Simulation summary

formula  space group  system  functional  nearest-neighbor distance averaged over all atoms [Å]  minimum first-shell coordination distance d_min of P [Å]  maximum distance from P to its first-shell neighbors [Å]
monoclinic HfSnP2I2  Pm, No. 6  -3% biaxial strain in the (100) plane, other dimensions held  PBE+D3(BJ)  2.660  2.531  2.614